First-principles data

Q: What does PBEsol give for Pb2HfTiO6 in Pmm2?
A: The mean atomic volume is 13 Å^3/atom.

Task: estimate the PBEsol result for MoO12W3 in No. 25 (remark: doubtful).
Answer: electron band mass 0.23 m_0

Task: estimate the MACE-MPA-0 (machine-learned potential) result for CoMoRu2 in No. 123 (in the NbRu2Co lattice).
Answer: bulk modulus K 235 GPa

Q: What does PBEsol give for TeZn (under biaxial strain of +0.75% in the (001) plane) (remark: doubtful)?
A: The ε(0) is 12.
In experiments on unstrained TeZn (zincblende, F-43m), the static permittivity is 9.86 (infrared lattice spectra).